Calculated properties

With DFT (r2SCAN), we obtain for Cl on O's site in amorphous In-Ga oxide (In:Ga = 3:1) (at an O site originally bonded to Ga at 1.84 Å, Ga at 1.88 Å, In at 2.18 Å) (remark: a learned potential made the glass; not checked against measurements; one site in one model) an energy of reaction of ½Cl2 with the oxygen vacancy of charge 0 to give a filled site of charge +1 (Fermi level at the bottom of the conduction band, negative if energetically favourable) of -2.09 eV and an energy of reaction of ½Cl2 with the oxygen vacancy of charge +2 to give a filled site of charge +1 (Fermi level at the bottom of the conduction band, negative if energetically favourable) of -1.68 eV.
Calculations on β-Si3N4(0001) (6.0 NH2/nm², 6.0 NH/nm²) after uptake of 2.7 HCl/nm² (1.50 nm^2 surface supercell) with rev-vdW-DF2//r2SCAN+rVV10 yield a vacuum level shift relative to the unmodified surface, referenced to the electrostatic potential deep in the slab of 1.25 eV.
With B2GP-PLYP-D3(BJ)//ωB97X-D3(BJ), we obtain for the gas-phase dissociative electron attachment e⁻ + Ir(hfac)(C2H4)2 → Ir(C2H4)2 + hfac⁻ (hfac: hexafluoroacetylacetonato) (remark: not checked against measurements) a thermochemical threshold at 0 K of 0.23 eV.
Calculations on a substitutional tantalum impurity at the aluminum site in aluminum nitride (AlN) (charge +2, atom: N with 1 Ta at 1.94 Å and 3 Al at 1.94 to 1.96 Å, 1.9 Å from the defect) with r2SCAN ΔSCF (remark: such values missed their lab check) yield a N 1s BE shift vs. pristine crystal of 1.74 eV, an initial-state term of ΔEB(N 1s) (defective minus perfect crystal) of 2.05 eV and a core-hole screening component of the nitrogen 1s XPS chemical shift vs. the defect-free crystal of -0.31 eV.
Calculations on the reaction PH2* → PH* + H* (decomposition of an adsorbed fragment; the group's H moves to a surface Si atom that is two bonds from its site, and its P atom bonds to a surface Si atom that is two bonds from its site) at the two atoms of one dimer (Si-PH2 and Si-H) on Si(001)-2×1 surface with a single subsurface P atom beneath the reactive site, otherwise clean (periodic surface cell, 2.36 nm²) with transition-state theory on RPBE//r2SCAN+rVV10 (remark: r2SCAN+rVV10 missed its lab check on barriers; a bare dimer is flat rather than buckled in some state) yield a log10 k (k in s⁻¹) at 400 °C of 6.9, a log10 k (k in s⁻¹) at 600 °C of 8.2, a log10 k (k in s⁻¹) at 800 °C of 9.0 and a log10 k (k in s⁻¹) at 1000 °C of 9.6.
Calculations on the reaction SiCl3CH3* → CH3* + SiCl3* on Cu(111) with RPBE//rev-vdW-DF2 (remark: not checked against measurements) yield a reaction energy at infinite separation of the adsorbed species of 1.01 eV.
Calculations on an additional aluminum atom in the amorphous La2Si2O7 matrix (EF at midgap) with DD-PBE0 on r2SCAN geometries (remark: not checked against measurements; a learned potential made the glass) yield an equilibrium charge state of 3 e.
With DD-PBE0 on HSE06 geometries, we obtain for Co on Ga's site in β-Ga2O3 (C2/m) (charge +1, spin 1/2, on the Ga site with 6 O at a mean 2.00 Å, about Cs symmetry, nucleus: Co with 6 O at 1.84 to 1.95 Å, part of the defect and with the most spin) a ∫(ρ↑ − ρ↓) dV over the atom's Voronoi cell of 1.093 electrons.